Calculated properties

La2Pd3AuSi4 (space group P-4m2)
functional: DFT-r2SCAN
reflectance (λ = 450 nm): 46 %
reflectance (λ = 550 nm): 46 %
reflectance (λ = 633 nm): 50 %
reflectance (λ = 650 nm): 50 %

Mg2Pt3Sb (space group R-3m)
functional: DFT-r2SCAN
reflectance (λ = 450 nm): 52 %
reflectance (λ = 550 nm): 65 %
reflectance (λ = 633 nm): 66 %
reflectance (λ = 650 nm): 66 %

Nb2NiSe5 (space group Cmcm)
functional: r²SCAN+rVV10
reflectance (λ = 450 nm): 38 %
reflectance (λ = 550 nm): 37 %
reflectance (λ = 633 nm): 43 %
reflectance (λ = 650 nm): 44 %

Ca4MgSn3 (space group I4/mcm)
functional: DFT-r2SCAN
reflectance (λ = 450 nm): 48 %
reflectance (λ = 550 nm): 51 %
reflectance (λ = 633 nm): 46 %
reflectance (λ = 650 nm): 46 %

Rh2HfGa (space group P4/mmm)
functional: DFT-r2SCAN
reflectance (λ = 450 nm): 51 %
reflectance (λ = 550 nm): 47 %
reflectance (λ = 633 nm): 49 %
reflectance (λ = 650 nm): 48 %

Mg2Ag6Zn (space group P42/mnm)
functional: DFT-r2SCAN
reflectance (λ = 450 nm): 64 %
reflectance (λ = 550 nm): 74 %
reflectance (λ = 633 nm): 91 %
reflectance (λ = 650 nm): 92 %

Ba2Au7In (space group P-4m2)
functional: DFT-r2SCAN
reflectance (λ = 450 nm): 45 %
reflectance (λ = 550 nm): 55 %
reflectance (λ = 633 nm): 62 %
reflectance (λ = 650 nm): 64 %

MgAg3Au2 (space group R32)
functional: DFT-r2SCAN
reflectance (λ = 450 nm): 75 %
reflectance (λ = 550 nm): 84 %
reflectance (λ = 633 nm): 86 %
reflectance (λ = 650 nm): 86 %

La2Rh3Ga (space group R-3m)
functional: DFT-r2SCAN
reflectance (λ = 450 nm): 50 %
reflectance (λ = 550 nm): 55 %
reflectance (λ = 633 nm): 57 %
reflectance (λ = 650 nm): 57 %

Ca6Pd5 (space group Immm)
functional: DFT-r2SCAN
reflectance (λ = 450 nm): 47 %
reflectance (λ = 550 nm): 64 %
reflectance (λ = 633 nm): 70 %
reflectance (λ = 650 nm): 71 %

Ag7As (space group Fm-3m)
functional: DFT-r2SCAN
reflectance (λ = 450 nm): 69 %
reflectance (λ = 550 nm): 73 %
reflectance (λ = 633 nm): 74 %
reflectance (λ = 650 nm): 76 %

Li6CdPb (space group R-3m)
functional: DFT-r2SCAN
reflectance (λ = 450 nm): 28 %
reflectance (λ = 550 nm): 62 %
reflectance (λ = 633 nm): 73 %
reflectance (λ = 650 nm): 75 %

Heusler Ni2MnSn
functional: DFT-r2SCAN
reflectance (λ = 450 nm): 36 %
reflectance (λ = 550 nm): 41 %
reflectance (λ = 633 nm): 47 %
reflectance (λ = 650 nm): 46 %

Ca3LaZn4 (space group P4/mmm)
functional: DFT-r2SCAN
reflectance (λ = 450 nm): 57 %
reflectance (λ = 550 nm): 59 %
reflectance (λ = 633 nm): 57 %
reflectance (λ = 650 nm): 59 %

HgIn2F2 (space group I4/mmm)
functional: DFT-r2SCAN
reflectance (λ = 450 nm): 48 %
reflectance (λ = 550 nm): 40 %
reflectance (λ = 633 nm): 41 %
reflectance (λ = 650 nm): 40 %

MgRh2Al2 (space group P4/mbm)
functional: DFT-r2SCAN
reflectance (λ = 450 nm): 50 %
reflectance (λ = 550 nm): 53 %
reflectance (λ = 633 nm): 56 %
reflectance (λ = 650 nm): 56 %

ThB2C (space group R-3m)
functional: DFT-r2SCAN
reflectance (λ = 450 nm): 45 %
reflectance (λ = 550 nm): 48 %
reflectance (λ = 633 nm): 48 %
reflectance (λ = 650 nm): 47 %

Pd8SiSb2 (space group C2/m)
functional: DFT-r2SCAN
reflectance (λ = 450 nm): 48 %
reflectance (λ = 550 nm): 53 %
reflectance (λ = 633 nm): 58 %
reflectance (λ = 650 nm): 59 %

CeYCu2Si2 (space group P-3m1)
functional: DFT-r2SCAN
reflectance (λ = 450 nm): 34 %
reflectance (λ = 550 nm): 47 %
reflectance (λ = 633 nm): 54 %
reflectance (λ = 650 nm): 54 %

Sr4ZnTi3O12 (space group Im-3m)
functional: DFT-r2SCAN
reflectance (λ = 450 nm): 12 %
reflectance (λ = 550 nm): 7 %
reflectance (λ = 633 nm): 3 %
reflectance (λ = 650 nm): 2 %

Pd8Sb2As (space group C2/m)
functional: DFT-r2SCAN
reflectance (λ = 450 nm): 45 %
reflectance (λ = 550 nm): 51 %
reflectance (λ = 633 nm): 56 %
reflectance (λ = 650 nm): 57 %

CaAg2GaAl (space group Imm2)
functional: DFT-r2SCAN
reflectance (λ = 450 nm): 59 %
reflectance (λ = 550 nm): 68 %
reflectance (λ = 633 nm): 62 %
reflectance (λ = 650 nm): 63 %

face-centered cubic Ho
functional: DFT-r2SCAN
reflectance (λ = 450 nm): 53 %
reflectance (λ = 550 nm): 54 %
reflectance (λ = 633 nm): 56 %
reflectance (λ = 650 nm): 56 %

YZn9Al2 (space group I41/amd)
functional: DFT-r2SCAN
reflectance (λ = 450 nm): 73 %
reflectance (λ = 550 nm): 71 %
reflectance (λ = 633 nm): 72 %
reflectance (λ = 650 nm): 71 %